Calculated properties

[PBE+D3(BJ)] NbSe₄Y (space group P2/m), freestanding sheet, 1L nanosheet: enthalpy of formation = -0.98 eV per atom